Within r²SCAN+rVV10, MoCl5 adsorbed on a full inhibitor layer of CF3C2H4SH (bound by CF3C2H4SH + OH* → C3H4SF3* + H2O; 2.7 per nm²) on amorphous Al2O3 with 7.2 OH per nm² (1.11 nm² cell) (remark: one patch of a glass that a learned potential made; the slab has a lower form) is found to have a shortest distance from the molecule's Cl to the surface's H of 2.11 Å, a shortest distance from the molecule's Mo to an inhibitor's S of 2.50 Å, a height of the precursor's Mo above the undisturbed layer's top heavy atom of -2.5 Å and a net Bader charge of the adsorbed molecule of -0.42 e. Dichlorobis(cyclopentadienyl)hafnium adsorbed on a full inhibitor layer of bis(dimethylamino)dimethylsilane (bound by SiMe2(NMe2)2 + H* → SiC4H12N* + C2H7N; 1.7 per nm²), less one molecule per cell, on OH-terminated amorphous HfO2 (6.7 OH nm⁻²) (1.19 nm² cell) was studied in r²SCAN+rVV10 (remark: one patch of a glass that a learned potential made), where its shortest distance from the molecule's Cl to the surface's H equals 2.26 Å, its height of the precursor's Hf above the undisturbed layer's top heavy atom equals -1.2 Å and its net Bader charge of the adsorbed molecule equals 0.00 e. Within r²SCAN+rVV10, HfCl4 adsorbed on a full inhibitor layer of 1,3-diisopropylimidazol-2-ylidene (bound by IiPr + H* → C9H17N2*; 0.7 per nm²) on OH-terminated amorphous SiO2 (4.1 OH nm⁻²) (1.45 nm² cell) (remark: one patch of a glass that a learned potential made; the slab has a lower form) is found to have a shortest distance from the molecule's Cl to the surface's H of 1.97 Å, a shortest distance from the molecule's Hf to the surface's O of 1.99 Å, a height of the precursor's Hf above the undisturbed layer's top heavy atom of -0.8 Å and a net Bader charge of the adsorbed molecule of -0.14 e. Within r²SCAN+rVV10, trichloro(cyclopentadienyl)hafnium adsorbed on a full inhibitor layer of acetic acid (bound by AcOH + NH2* → C2H3O2* + NH3; 4.3 per nm²) on amorphous Si3N4 with 4.3 NH2 and 4.3 NH per nm² (1.16 nm² cell) (remark: one patch of a glass that a learned potential made; the slab has a lower form) is found to have a shortest distance from the molecule's Cl to the surface's H of 2.30 Å, a shortest distance from the molecule's Hf to the surface's N of 2.58 Å, a shortest distance from the molecule's Hf to an inhibitor's O of 2.17 Å, a height of the precursor's Hf above the undisturbed layer's top heavy atom of -0.3 Å and a net Bader charge of the adsorbed molecule of -0.07 e. HfCl4 adsorbed on a full inhibitor layer of bis(dimethylamino)dimethylsilane (bound by SiMe2(NMe2)2 + H* → SiC4H12N* + C2H7N; 1.9 per nm²), less one molecule per cell, on disordered RuO2 adlayer on Ru(0001) with surface OH coverage of 3.8 per nm² (model of native RuOx on Ru) (1.57 nm² cell) was studied in r²SCAN+rVV10 (remark: one patch of a glass that a learned potential made), where its shortest distance from the molecule's Cl to the surface's H equals 1.96 Å, its shortest distance from the molecule's Hf to the surface's O equals 2.13 Å, its height of the precursor's Hf above the undisturbed layer's top heavy atom equals -0.4 Å and its net Bader charge of the adsorbed molecule equals -0.16 e.